DFT results

1. amorphous InGaZnO4, O atom (bonded to 2 In and 1 Ga at 1.85 to 2.14 Å) (the lower in coupling of 2 such), defect-free, quenched sample 4: r²SCAN with semicore states (remark: such values missed their lab check; a learned potential made the glass) quadrupole coupling C_Q of ¹⁷O -3.69 MHz